First-principles data

| compound | space group | system | functional | remark | result |
|---|---|---|---|---|---|
| BaSrF₂I₂ | #74 | - | PET-MAD-S 1.6 (machine-learned potential) | doubtful: it relaxed to a cell whose proportions differ from the given one's by over 8% | average volume per atom 28.2 A^3/atom |
| ZrMoP2 | P-6m2 | (11-20) surface, 6.6 Å film | DFT (PBEsol) | - | density of states within about 0.2 eV of the Fermi energy 0.722 states/eV per atom |
| Au2CuSn3 | P-3m1 | - | DFT (PBEsol) | - | density of states within about 0.4 eV of the Fermi energy 0.343 states/eV per atom |
| RuIr₃O₈ | #12 | - | DFT (PBE) | - | enthalpy of formation -0.87 eV per atom |
| CdHgTe2 | - | (11-20) film, about 9 Å thick ({110} on the underlying cubic axes) | DFT (PBEsol) | - | calculated Eg 0.93 eV |
| SiO₂ | #4 | - | DFT (PBEsol) | - | unit-cell parameter a 5.007 Å; cell length b 8.337 Å; length of lattice vector c 5.087 Å |
| In₇Bi | #187 | Pb_{In} (site 3 of 3), 14.3% Pb doping | LAK | doubtful: the k-mesh, or the interpolation on it, may be too coarse | density of states within about 0.4 eV of the Fermi energy 0.475 states/eV per atom |
| ThCr2Si2-type BaPd₂As₂ (100) | #139 | film thickness 8.9 Å | DFT-LDA | - | density of states within about 0.2 eV of the Fermi energy 0.394 states/eV per atom |
| ordered Zr₀.₅Hf₀.₅C | #166 | - | DFT (PBEsol) | - | average volume per atom 12.5 A^3/atom |
| CoP₃ | #204 | Cu_{Co}, 1 out of 8 | DFT (PBE) | - | substitution energy E_sub 2.77 eV |
| Cu₆Br₂FI₃ | #157 | - | SevenNet-0 (machine-learned potential) | - | enthalpy of formation -0.35 eV per atom |
| NiCoO₂ | #166 | - | DFT (PBEsol) | - | density of states within about 0.4 eV of the Fermi energy 0.647 states/eV per atom |
| InGa₃Al₂N₆ | #156 | Hg_{Al} (site 1 of 2), 1 out of 6 | DFT (PBEsol) | - | substitution energy E_sub 6.08 eV |
| TiInO₃ | #161 | - | DFT-LDA | doubtful: it includes the strain energy of another functional's geometry | Ti₂O₃–In₂O₃ mixing energy (R-3c endmembers as reference) 84.76 meV per atom |
| Ti2NbN3 | I4/mmm | - | DFT (PBEsol) | - | unit-cell parameter a 3.024 Å; length of lattice vector c 12.79 Å |
| CaHfSi₂ (010) | #38 | film thickness 4.0 Å | rVV10 | - | WF 3.86 eV |